First-principles data

SnZnTe₂ in No. 156 was studied in rVV10 (remark: without LO-TO splitting), where its highest zone-center phonon equals 193 cm⁻¹.

MgPbCdO2ICl in Cm was studied in GGA-PBEsol (remark: without LO-TO splitting), where its highest zone-center phonon equals 523 cm⁻¹.